Calculated properties

Sb_2 on TiN(111):F, with F in all sites of the next N layer (prior to any reaction with the substrate) was studied in DFT-PBEsol (remark: the same calculation in r2SCAN+rVV10 missed its lab check; an idealized termination), where its total energy difference, heaped or upright configuration minus flat-lying configuration equals -0.01 eV. Within r²SCAN+rVV10//rev-vdW-DF2, the loss of one H atom from adsorbed Ru(CH2CHCH2)2 to the Ru(0001) surface, leaving Ru(CH2CHCH2)(CH2CCH2)* and H* (remark: the same calculation in rev-vdW-DF2 missed its lab check) is found to have a forward activation barrier from the adsorbed reactant of 0.55 eV. A Ga atom (bonded to 4 O; 3.40 Å from the defect) at interstitial H (charge -1; as a hydroxyl; nearest metals Ga at 2.4 Å, Ga at 2.5 Å, Ga at 2.8 Å, Ga at 3.0 Å and Ga at 3.0 Å) in glassy Ga2O3 was studied in DFT-r2SCAN (remark: such values missed their lab check; a learned potential made the glass; metals trap two of the electrons; includes a lasting rearrangement of the glass), where its nuclear quadrupole coupling constant C_Q of ⁷¹Ga equals -20.2 MHz and its quadrupolar asymmetry parameter η_Q equals 0.63. The etch step (*Ge)(*GeH)GeH2 + H(g) → (*GeH)GeH3 + *Ge• (H• breaking the Ge-Ge back bond; once the site has reacted with 1 H2) on Ge(110) terminated with one H per outermost Ge atom (lateral cell area of 1.36 nm²) was studied in r²SCAN+rVV10, where its ZPE correction to the reaction energy (separated reactants → product) equals 0.20 eV.